Computed values

Calculations on a slab model of the tetragonal HfO2 (101) surface (P42/nmc, free-standing, 6 cation layers) (indexed on a 3.6 × 3.6 × 5.2 Å cell, bare, doped with 1 Al for Hf and 1 interstitial H per 45 Å² cell, dopants in the middle layers) with r2SCAN+rVV10 (remark: not checked against measurements; the doped film is only metastable) yield an energy to incorporate Al from α-Al₂O₃ and H2O while expelling monoclinic HfO2 of 1.143 eV per Al and an absolute difference in vacuum-level step between the doped and undoped films of 0.04 eV.